Compound	Space group	Theory	Mean atomic volume [Å³ per atom]
AlIn2Sr2Zn	P1, No. 1	LDA	24.9
Ba3Bi2OSr	Immm, No. 71	PBEsol+D3	34.0
AlB4N3P2	Cm	SOGGA	8.6
GeSi9Sn2	P3m1, No. 156	r2SCAN	22.5